Simulation summary

Compound; Symmetry; Theory; Volume [Å³/atom]
LiLaOS; P4/nmm; r2SCAN+rVV10; 17.4